| Crystal | Space group | Theory | Electronic permittivity | Ionic permittivity | Refractive index | Birefringence | Reflectance below the gap | Electronic polarisability [Å³ per formula unit] |
|---|---|---|---|---|---|---|---|---|
| Rb2FeF5 | Pnma | r2SCAN+U and HSE06 | 2.22 | 4.73 | 1.49 | 0.015 | 0.039 | 9.04 |
| Cs2TlFeF6 | Fm-3m | r2SCAN+U and HSE06 | 2.62 | 9.48 | 1.62 | 0.000 | 0.056 | 16.4 |